formula; symmetry; case; theory; remark; result
Ga4TiO8; C2/m; Nb on Ti's site, in the growth that favours it most; r2SCAN with HSE06 band edges; further charges may be stable; "E_form at the VBM (q = +1) -3.36 eV; E_form at the VBM (q = 0) 0.07 eV; E_form at the VBM (q = -1) 4.58 eV"
Mn2RaSb2; I4/mmm, tetragonal; -; r2SCAN + spin-orbit coupling; -; "mL(Mn) with spins along the c direction 0.031 μB; orbital moment of Mn for a-axis magnetisation 0.025 μB"